DFT-r2SCAN predicts that the (101) face of Sc₃CuAl₂ (space group P4/mmm) (12.3 Å film) has a mean nearest-neighbor separation of 2.767 Å, a z_max − z_min of the slab's atomic positions of 11.29 Å and a minimum nearest-neighbour distance of 2.613 Å.
DFT-HSE06 predicts that the (112̄0) face of In₂Al₃P₄Sb (space group R3m) (4.1 Å film) has a mean nearest-neighbor separation of 2.384 Å, a z_max − z_min of the slab's atomic positions of 3.018 Å and a minimum nearest-neighbour distance of 2.286 Å.
DFT-r2SCAN predicts that the (010) face of Cs₃NaTe₄ (space group Immm) (6.5 Å film) has a mean nearest-neighbor separation of 3.181 Å, a z_max − z_min of the slab's atomic positions of 6.957 Å and a minimum nearest-neighbour distance of 2.794 Å.
DFT-r2SCAN gives the (101̄0) face of CoSn₈ (space group P6̄2m) (13.9 Å film) a mean nearest-neighbor separation of 2.810 Å, a z_max − z_min of the slab's atomic positions of 11.73 Å and a minimum nearest-neighbour distance of 2.677 Å.
DFT-PBEsol gives a (10-10) film of TaPd3 (about 14 Å thick ({10-10} on the underlying hexagonal axes), with Pt for the outermost Pd) a mean nearest-neighbor separation of 2.680 Å, a height difference Δz between the highest and lowest atoms of 12.53 Å and a distance from a substituent to the closest unsubstituted atom of the slab of 2.591 Å.
DFT-r2SCAN gives the (001) surface of Sc3Ag2Ga4 (space group C2/m) (14.5 Å film) a mean nearest-neighbor separation of 2.672 Å, a z_max − z_min of the slab's atomic positions of 12.81 Å and a minimum nearest-neighbour distance of 2.520 Å.
DFT-r2SCAN predicts that the (10-10) surface of WRu5 (space group P-62m) (16.3 Å film) has a mean nearest-neighbor separation of 2.634 Å, a z_max − z_min of the slab's atomic positions of 14.87 Å and a minimum nearest-neighbour distance of 2.561 Å.
DFT-r2SCAN predicts that the (001) face of Y₃AlSe₂ (space group Immm) (19.0 Å film) has a mean nearest-neighbor separation of 2.887 Å, a z_max − z_min of the slab's atomic positions of 17.25 Å and a minimum nearest-neighbour distance of 2.845 Å.
DFT-HSE06 gives the (100) face of lithium tungstate-IV (9.8 Å film) a mean nearest-neighbor separation of 1.844 Å, a z_max − z_min of the slab's atomic positions of 7.996 Å and a minimum nearest-neighbour distance of 1.782 Å.
DFT-HSE06 predicts that the (110) face of CsAu₂P (space group Cmcm) (8.7 Å film) has a mean nearest-neighbor separation of 2.652 Å, a z_max − z_min of the slab's atomic positions of 7.845 Å and a minimum nearest-neighbour distance of 2.278 Å.
DFT-r2SCAN gives the (101) surface of Nb5CrMn4 (space group P4/mmm) (11.9 Å film) a mean nearest-neighbor separation of 2.629 Å, a z_max − z_min of the slab's atomic positions of 11.79 Å and a minimum nearest-neighbour distance of 2.460 Å.
DFT-r2SCAN predicts that the (010) face of Zr₃N₂ (space group Immm) (9.0 Å film) has a mean nearest-neighbor separation of 2.222 Å, a z_max − z_min of the slab's atomic positions of 6.893 Å and a minimum nearest-neighbour distance of 2.167 Å.
DFT-r2SCAN gives the (110) face of CaHfNi₂ (space group P4/mmm) (4.5 Å film) a mean nearest-neighbor separation of 2.532 Å, a z_max − z_min of the slab's atomic positions of 2.708 Å and a minimum nearest-neighbour distance of 2.377 Å.
DFT-PBEsol gives a thin film exposing the (100) face of YZnSn₂ (about 9 Å thick, with Si for the outermost Sn) a mean nearest-neighbor separation of 2.694 Å, a height difference Δz between the highest and lowest atoms of 6.338 Å and a distance from a substituent to the closest unsubstituted atom of the slab of 2.403 Å.
DFT-PBEsol predicts that a (110) film of InP (about 10 Å thick, with N for the outermost P) has a mean nearest-neighbor separation of 2.326 Å, a height difference Δz between the highest and lowest atoms of 7.415 Å and a distance from a substituent to the closest unsubstituted atom of the slab of 2.141 Å.
DFT-PBEsol gives the (001) face of FeSbTe (space group P2₁/c) (11.7 Å film) a mean nearest-neighbor separation of 2.459 Å, a z_max − z_min of the slab's atomic positions of 9.875 Å and a minimum nearest-neighbour distance of 2.396 Å.
DFT-PBEsol predicts that the (010) surface of HgN2 (space group C2/m) (8.7 Å film) has a mean nearest-neighbor separation of 1.812 Å and a minimum nearest-neighbour distance of 1.100 Å.
DFT-r2SCAN gives the (112̄0) face of Mg₂RuSn (space group P6₃/mmc) (9.1 Å film) a mean nearest-neighbor separation of 2.687 Å, a z_max − z_min of the slab's atomic positions of 7.101 Å and a minimum nearest-neighbour distance of 2.544 Å.
DFT-PBEsol predicts that the (112̄0) face of CsGeSbBr₆ (space group P312) (10.8 Å film) has a mean nearest-neighbor separation of 2.757 Å, a z_max − z_min of the slab's atomic positions of 9.879 Å and a minimum nearest-neighbour distance of 2.470 Å.
DFT-r2SCAN predicts that the (110) face of NbPd₂ (space group I4/mmm) (7.1 Å film) has a mean nearest-neighbor separation of 2.679 Å, a z_max − z_min of the slab's atomic positions of 4.659 Å and a minimum nearest-neighbour distance of 2.673 Å.
DFT-PBEsol predicts that the (100) face of Mn₂CrGeN (space group I4/mcm) (5.2 Å film) has a mean nearest-neighbor separation of 1.953 Å, a z_max − z_min of the slab's atomic positions of 4.305 Å and a minimum nearest-neighbour distance of 1.807 Å.
DFT-r2SCAN predicts that the (0001) face of Ta₂W₅ (space group R3̄m) (19.3 Å film) has a mean nearest-neighbor separation of 2.685 Å, a z_max − z_min of the slab's atomic positions of 18.00 Å and a minimum nearest-neighbour distance of 2.516 Å.
DFT-PBEsol predicts that the (010) face of NaTmS₂O₈ (space group P2₁/m) (6.9 Å film) has a mean nearest-neighbor separation of 1.613 Å, a z_max − z_min of the slab's atomic positions of 5.820 Å and a minimum nearest-neighbour distance of 1.445 Å.
DFT-r2SCAN predicts that the (010) face of Ti₃Ir₂NiInAl₂ (space group Amm2) (12.5 Å film) has a mean nearest-neighbor separation of 2.529 Å, a z_max − z_min of the slab's atomic positions of 10.96 Å and a minimum nearest-neighbour distance of 2.418 Å.